Simulation summary

[r2SCAN meta-GGA] BaPtIn4 (#51): 400–700 nm absorption cross section per volume of a sphere in water in the small-particle limit = 14 μm²/μm³, 700–1350 nm absorption cross section per volume of a sphere in water in the small-particle limit = 3.8 μm²/μm³
[r2SCAN meta-GGA] Ni2InP (#59): 400–700 nm absorption cross section per volume of a sphere in water in the small-particle limit = 16 μm²/μm³, 700–1350 nm absorption cross section per volume of a sphere in water in the small-particle limit = 5.7 μm²/μm³
[r2SCAN meta-GGA] Ba2InSn3 (Cm): 400–700 nm absorption cross section per volume of a sphere in water in the small-particle limit = 11 μm²/μm³, 700–1350 nm absorption cross section per volume of a sphere in water in the small-particle limit = 4.8 μm²/μm³
[r2SCAN meta-GGA] La2RhAg (#160): 400–700 nm absorption cross section per volume of a sphere in water in the small-particle limit = 17 μm²/μm³, 700–1350 nm absorption cross section per volume of a sphere in water in the small-particle limit = 6.4 μm²/μm³